Calculated properties

reaction 4 Al3Ti(s) + TiCpCl3(g) → 5 TiC(s) + 11 Al(s) + 1/2 [AlCl3]2(g) + 5/2 H2(g) by rev-vdW-DF2 (remark: this method missed its lab check, putting depositions too far uphill) → reaction energy (electronic) -2.73 eV, reaction free energy ΔG(T = 200 °C, pi = 1 bar for each gas) -4.58 eV, reaction free energy ΔG(T = 300 °C, pi = 1 bar for each gas) -4.82 eV, reaction free energy ΔG(T = 400 °C, pi = 1 bar for each gas) -5.07 eV
gas-phase protolysis MoO2Br2 + (CH3)3CNH2 → MoO2((CH3)3CNH)Br + HBr by transition-state theory with Eckart tunneling on r2SCAN-D4//ωB97X-D3(BJ) (remark: the same calculation in ωB97M-V missed its lab check on rates) → log10 of the high-pressure-limit rate constant (cm³ molecule⁻¹ s⁻¹) at 100 °C -19.1, log10 of the high-pressure-limit rate constant (cm³ molecule⁻¹ s⁻¹) at 200 °C -18.4, log10 of the high-pressure-limit rate constant (cm³ molecule⁻¹ s⁻¹) at 300 °C -17.9, log10 of the high-pressure-limit rate constant (cm³ molecule⁻¹ s⁻¹) at 400 °C -17.5
alpha-germanium(II) telluride [R3m, #160], interstitial copper atom by r2SCAN+rVV10 → shortest Cu–Ge separation, defect charge +1 2.39 Å
transfer of one CH3CH(CH2)CH3 group from adsorbed Al(CH3CH(CH2)CH3)2Cl to the Al-terminated γ-TiAl(110) surface (leaving adsorbed Al(CH3CH(CH2)CH3)Cl) by harmonic transition-state theory on r2SCAN+rVV10//rev-vdW-DF2 (remark: the same calculation in rev-vdW-DF2 missed its lab check on barriers; no saddle, as the path falls straight to the products; the slab's lower magnetic state isn't used) → 200 °C forward rate constant, log10(k/s⁻¹) 13.0, 300 °C forward rate constant, log10(k/s⁻¹) 13.0, 400 °C forward rate constant, log10(k/s⁻¹) 13.0, log10 of the reverse rate coefficient in s⁻¹ per surface site at 300 °C, for unit coverages of the reacting species 11.9, log10 of the probability of reaction per surface impingement from the gas at 300 °C 0.0
monoclinic HfO2 [P21/c], interstitial N, charge 0, spin 1/2, about C1 symmetry by r2SCAN on HSE06 geometries → sum of Hf atomic spin populations -0.01 electrons, sum of N atomic spin populations 0.70 electrons, sum of O atomic spin populations 0.31 electrons
gas-phase Pt(CH3)2 + CH3CH2I → Pt(C2H5)(CH3)2I oxidative addition transition state, S = 0 pathway by ωB97X-D3(BJ) → length of the C-I bond being cleaved 2.53 Å, Mayer bond index of the breaking C···I bond 0.54, length of the developing platinum–carbon bond 2.05 Å, Mayer bond order of the forming Pt-C bond 0.63, length of the developing platinum–iodine bond 2.66 Å, Mayer bond order of the forming Pt-I bond 0.56
ZrIn2 [I41/amd], r2SCAN structure by hybrid DFT (HSE06) → mean Fermi velocity vF 6.97 ×10⁵ m/s
gaseous Mo(C6H6), name: (benzene)molybdenum by ωB97M-V//ωB97X-D3(BJ) → energy change on structural relaxation of the cation after vertical ionization -0.03 eV, E(anion//anion) − E(anion//neutral) -0.03 eV